First-principles data

[TM] Pd₃Pt₄TiSi₈ in Pm, No. 6, Ru-on-Pt substitution (site 3 of 4), site fraction 1/8 (remark: doubtful: it includes the strain energy of another functional's geometry): substitution energy E_sub = -0.04 eV
[r2SCAN] Zn₃Cd₅SSe₇ in R3m, No. 160, neutral Zn-site vacancy (site 3 of 3), cell size N_atoms = 48 (remark: doubtful): theoretical largest energy gap near the Fermi level = 1.011 eV
[r2SCAN] CuFeHf₂ in Fm-3m, No. 225, neutral Cu antisite on the Hf site, cell size N_atoms = 32: mean outward displacement of first-shell atoms from the defect site = -0.013 Å, largest displacement magnitude among host-lattice atoms = 0.074 Å
[PBEsol] Mo3RuC2N2 in P-3m1: DOS within ~0.4 eV of EF = 0.562 states/eV per atom
[HSE06] ZnCd₂SSe₂ in P3m1, No. 156, (11-20)-oriented surface, thickness t = 6.2 Å: average nearest-neighbour interatomic distance = 2.452 Å, slab thickness d between the centres of the outermost atoms = 4.708 Å, closest atom–atom distance = 2.263 Å
[PBEsol] CuCsS in Cmcm, No. 63, Se-on-S substitution, site fraction 1/12: substitution energy E_sub = 0.26 eV
[HSE06] RuLa₃Te in C2/m, No. 12, Cl-on-Te substitution, site fraction 1/6 (remark: doubtful: the cells may differ in a second way, such as a distortion that only some of them made, so their differences needn't come from the stated change): DOS within ~0.4 eV of EF = 0.582 states/eV per atom
[rev-vdW-DF2] Pt16ZrSn15 in P-6m2: DOS within ~0.4 eV of EF = 0.389 states/eV per atom
[PBEsol] Al₇La₆ in R-3m, No. 166, (10-11)-oriented surface, thickness t = 5.0 Å: work function = 2.85 eV
[r2SCAN+SOC] In₃Pd₇ in C2/m, No. 12, (010)-oriented surface, thickness t = 8.2 Å: work function = 4.49 eV
[PBEsol] LiKBr₂ in Cmcm, No. 63: unit-cell parameter a = 4.252 Å, lattice parameter b = 14.48 Å, c = 7.495 Å
[r2SCAN] Ga₂Au₄Mg₂Sr₃ in P-3m1, No. 164, neutral Ga antisite on the Mg site, 33-atom supercell, elemental reference states: E_form = 0.20 eV
[PBEsol] SnGe3Se3Te in Cm, (010) surface, 4.1 Å film: E_surf = 0.27 J/m²
[PBEsol] L12 SnPt₃, Ga-on-Sn substitution, site fraction 1/8: DOS within ~0.4 eV of EF = 0.369 states/eV per atom
[r2SCAN] SnAg₃La₄ in I4/mmm, No. 139: ΔHf = -0.42 eV atom⁻¹
[HSE06] Al₃Ga₃NAs₅ in Pm, No. 6, neutral Al-site vacancy (next to 2 N), cell size N_atoms = 24: DOS within ~0.4 eV of EF = 0.198 states/eV per atom